First-principles data

vdW-DF2 gives Mo(NMe2)4 adsorbed on bare Cu(111) (coverage 0.67 per nm², intact) a shortest Mo-Cu bond length between adsorbate and surface of 2.94 angstrom.